When 4H-zinc(II) sulfide (P6<sub>3</sub>mc) (started as P63mc (form 2)) is calculated with rSCAN (remark: doubtful: it includes the strain energy of another functional's geometry), the ΔE relative to the WZ phase is -1.29 meV atom⁻¹.
We ran MS2 on AlP (P-6m2) (remark: doubtful: it includes the strain energy of another functional's geometry) and found that its ΔE relative to the WZ phase is 610.8 meV atom⁻¹.